Simulation summary

Compound  Space group  Case  Functional  Remark  Result
amorphous SiO₂ with 4.1 OH/nm²  -  band of the O-H stretch of OH bonded to Si (one mode per cell) at the reacting site after the step O-H* + SiH3(NiPr2) → O-SiH3* + HNiPr2, 1.5 nm² cell  rev-vdW-DF2  one small patch, and a learned potential made the glass; the product may have lower forms  mean length of the stretching bonds 0.976 Å
pristine surface of amorphous InGaZnO₄  -  F atom (in C5HF6O2; bonded to C; one of 6 alike) of reacted hexafluoroacetylacetone (enol) (split into C5HF6O2 (on In and Zn) and H (on O)), coverage 0.86 per nm²  r2SCAN+rVV10  one small patch, and a learned potential made the glass; other products may be lower  bond length F-C 1.35 Å; height above the adsorbate-free surface's top heavy atom 1.8 Å
asymmetric 86° boundary between (8 9̄ 1 5)- and (4 3̄ 1̄ 1̄5)-terminated grains of hcp Ru  -  -  r²SCAN  -  radius of the largest interstitial hole, to the nearest nucleus 2.19 Å
monoclinic HfO₂  P2₁/c  Si_{Hf}-W_{Hf} pair, charge +2, C1 symmetry, local vibrational mode: the highest of 2, mainly a stretch of O-Si  HSE06 at r2SCAN's lattice  its lab check passed, but had no case like this  harmonic wavenumber 952 cm-1
bare molybdenum(110)  -  reaction [C6H17N2Si]* + HfCl4 → Cl* + [C6H17N2Si]HfCl3* at a full inhibitor layer of bis(dimethylamino)dimethylsilane (bound by SiMe2(NMe2)2 → SiC6H17N2* + ½ H2; 2.0 per nm²), 1.54 nm² cell  rev-vdW-DF2//r2SCAN+rVV10  not checked against measurements  reaction energy (from the separated reactants to the adsorbed products) -0.79 eV
(2×1)-reconstructed Si(100) surface with each dimer atom capped by one H  -  F atom (in FN; bonded to N) of reacted NF3 (split into FN (on Si) and 2 × F (on Si)), coverage 0.85 per nm²  r2SCAN ΔSCF on r2SCAN+rVV10 geometries  not checked against measurements; other products may be lower  initial-state part of the F 1s shift (relative to F bonded to N in gaseous NF3) -1.53 eV